* Cu (copper) [Fm-3m, #225], Mg-P pair (Mg on Cu's site and P on Cu's site), 108-site supercell: DFT (r2SCAN) Mg-P distance (in the most stable configuration found) 2.67 Å